Simulation summary

compound, space group, functional, heat of formation [eV per atom]
Hf3W2C5, R-3m, PET-OMat-S (machine-learned potential), -0.5
PtRh5TaTi, Pmm2, BLYP, -0.7